DFT results

With optB88-vdW, we obtain for an Au dopant on a Zr site (8-fold site) in Mn5Si3-type Zr$_5$Si$_3$ (No. 193) (1 in 20) (remark: doubtful: it includes the strain energy of another functional's geometry) an energy of substitution of 1.65 eV.